crystal & system & method & remark & result \\
\hline
amorphous HfO2 with 6.7 OH per 100 Å² of surface & reaction HfCl4 → HfCl4* (between the inhibitors) at a full inhibitor layer of pinacolborane (bound by HBpin + H* → BC6H12O2* + H2; 3.3 per nm²), less one molecule per cell,, at a gas pressure of 10 Pa, in a 1.19 nm² simulation cell & transition-state theory on rev-vdW-DF2//r2SCAN+rVV10 & not checked against measurements; from a constrained structure, not a true saddle; one patch of a glass that a learned potential made; the product can fall back, so it assumes a further step that takes 1 s; the top may be a constrained point on the way into the layer; with estimated vibrations & log10 of the net rate per site in s⁻¹ at 150 °C, ignoring competing reactions 1.9; log10 of the net rate per site in s⁻¹ at 250 °C, ignoring competing reactions -0.9; log10 of the net rate per site in s⁻¹ at 350 °C, ignoring competing reactions -2.9 \\
clean (111) surface of rhodium & reaction MoO2Cl2 → MoOCl2* + O* at a full inhibitor layer of butanethiol (bound by BuSH → C4H9S* + ½ H2; 7.0 per nm²), less one molecule per cell,, 0.99 nm² periodic slab model & r2SCAN+rVV10 & not checked against measurements; an unconfirmed saddle; r2SCAN+rVV10's magnetism here may be an artefact; the reference layer relaxed to a lower form & apparent activation energy relative to the separated reactants 0.80 eV; activation barrier from the adsorbed state 1.50 eV; shift of the transition-state energy by the inhibitor, inhibited less uninhibited surface, each at its best site 2.44 eV \\
bare W(110) & MoCl5 adsorbed on a full inhibitor layer of acetone (bound by acetone → C3H5O* + ½ H2; 4.7 per nm²), 1.48 nm² cell, gas at 10 Pa & transition-state theory on r2SCAN+rVV10 & not checked against measurements; each molecule is taken to wait as the bound ion; the adsorbed precursor is ionized, so this holds only at about one per cell; with estimated vibrations & base-10 logarithm of the equilibrium fractional coverage of the intact adsorbate at 400 °C, without reactions -0.1 \\
clean (111) surface of copper & tricarbonyl(1,3-cyclohexadiene)ruthenium adsorbed on a full inhibitor layer of 3-hexyne (bound by hexyne → C6H9* + ½ H2; 2.7 per nm²), less one molecule per cell,, at a gas pressure of 10 Pa, in a 1.48 nm² simulation cell & transition-state theory on rev-vdW-DF2//r2SCAN+rVV10 & not checked against measurements; the inhibitors move aside, over an unknown barrier; with estimated vibrations & base-10 logarithm of the equilibrium fractional coverage of the intact adsorbate at 250 °C, without reactions -8.2 \\
amorphous Si3N4 with 4.3×10¹⁴ cm⁻² NH2 and 4.3×10¹⁴ cm⁻² NH & reaction [C6H5O]* + Hf(NMe2)4 → NMe2* + [C6H5O]Hf(NMe2)3 (Hf(NMe2)4 = tetrakis(dimethylamido)hafnium) at a full inhibitor layer of phenol (bound by phenol → C6H5O* + H*; 1.7 per nm²), less one molecule per cell,, at a gas pressure of 10 Pa, in a 1.16 nm² simulation cell & transition-state theory on ωB97M-V//r2SCAN+rVV10 & not checked against measurements; from a constrained structure, not a true saddle; its edge-sharing tetrahedra may be unusually reactive; one patch of a glass that a learned potential made; the slab has a lower form; with estimated vibrations & log10 of the net rate per site in s⁻¹ at 150 °C, ignoring competing reactions -5.8; log10 of the net rate per site in s⁻¹ at 250 °C, ignoring competing reactions -5.9; log10 of the net rate per site in s⁻¹ at 350 °C, ignoring competing reactions -5.9 \\
amorphous Si2N2O with 1.7 NH2, 3.4 OH and 3.4 NH per nm² & reaction Mo(PhEt)2 → Mo(PhEt)* + PhEt (Mo(PhEt)2 = bis(ethylbenzene)molybdenum), 1.18 nm² cell, gas at 10 Pa & transition-state theory on rev-vdW-DF2//r2SCAN+rVV10 & this method missed its lab check on sticking probabilities; a lower path may exist; a spin crossing wasn't calculated; a structure isn't fully relaxed; crowded by its periodic images; its edge-sharing tetrahedra may be unusually reactive; one patch of a glass that a learned potential made; the products lie above the transition state; the saddle may be that of another motion; the slab has a lower form; with estimated vibrations & log10(k/s⁻¹) from the adsorbed state at 250 °C -15.7 \\
amorphous SiO2 with 4.1 OH per nm² & reaction O-[C3H9Si]* + Mn(iPr-amd)2 → O-Mn(iPr-amd)* + [C3H9Si]iPr-amd (Mn(iPr-amd)2 = bis(N,N'-diisopropylacetamidinato)manganese) at a full inhibitor layer of (dimethylamino)trimethylsilane (bound by SiMe3(NMe2) + H* → SiC3H9* + C2H7N; 2.8 per nm²), less one molecule per cell,, 1.45 nm² cell & optB88-vdW//r2SCAN+rVV10 & not checked against measurements; one patch of a glass that a learned potential made; the slab has a lower form & reaction energy to the adsorbed products, relative to the separated reactants 0.03 eV; energy of the separated products relative to the separated reactants 0.61 eV \\
clean (0001) surface of ruthenium & reaction C3H7O* + H2O → iPrOH + OH* at a full inhibitor layer of isopropanol (bound by iPrOH → C3H7O* + ½ H2; 3.8 per nm²), at a gas pressure of 10 Pa, in a 1.57 nm² simulation cell & transition-state theory on optB88-vdW//r2SCAN+rVV10 & r2SCAN+rVV10 missed its lab check on layers' densities and losses; a lower path may exist; a structure isn't fully relaxed; includes a rearrangement of the surface; the loss may only thin the layer & log10 of the net rate per site in s⁻¹ at 150 °C, ignoring competing reactions -1.3; log10 of the net rate per site in s⁻¹ at 250 °C, ignoring competing reactions -0.5; log10 of the net rate per site in s⁻¹ at 350 °C, ignoring competing reactions -0.2; log10 of the net rate per site in s⁻¹ at 450 °C, ignoring competing reactions 0.0 \\
TiN(111), with a full layer of O in the places of the next N, and H on one O in three & reaction O-[C6H11]* + HfCl4 → O-HfCl3* + [C6H11]Cl at a full inhibitor layer of 3-hexyne (bound by hexyne + H* → C6H11*; 3.1 per nm²), less one molecule per cell,, 1.62 nm² cell, gas at 10 Pa & transition-state theory on rev-vdW-DF2//r2SCAN+rVV10 & not checked against measurements; from a constrained structure, not a true saddle; with estimated vibrations & log10(k/s⁻¹) from the adsorbed state at 250 °C -24.2 \\
amorphous MoO3 with 4.1 OH per nm² (a model of molybdenum's native oxide) & H2O adsorbed on a full inhibitor layer of butylphosphonic acid (bound by BuPO3H2 + OH* → PC4H10O3* + H2O; 3.4 per nm²), 1.46 nm² cell, gas at 10 Pa & transition-state theory on optB88-vdW//r2SCAN+rVV10 & r2SCAN+rVV10 missed its lab check on layers' densities and losses; one patch of a glass that a learned potential made & base-10 logarithm of the equilibrium fractional coverage of the intact adsorbate at 250 °C, without reactions -7.2 \\
amorphous WO3 with 4.1 OH per nm² (a model of tungsten's native oxide) & tetrakis(dimethylamido)molybdenum adsorbed, 1.46 nm² cell & transition-state theory on HSE06-D3(BJ)//r2SCAN+rVV10 & not checked against measurements; one patch of a glass that a learned potential made & Arrhenius desorption activation energy of the intact molecule at 250 °C 1.10 eV; log10 of the first-order rate constant for molecular desorption in s⁻¹ at 150 °C 8.1; log10 of the first-order rate constant for molecular desorption in s⁻¹ at 250 °C 10.6; log10 of the first-order rate constant for molecular desorption in s⁻¹ at 350 °C 12.3 \\
disordered RuO2 layer on Ru(0001), with 3.8 OH per nm² (a model of ruthenium's native oxide), carrying the product of O-H* + Ru(tmm)(CO)3 → O-Ru(CO)3(tmm·H)* & reaction Ru(CO)3(tmm·H)* + H2 → RuH(CO)3* + tmm·H2, 1.57 nm² periodic slab model & r2SCAN+rVV10 & one patch of a glass that a learned potential made & newly formed Ru-H bond length in the product 1.63 Å \\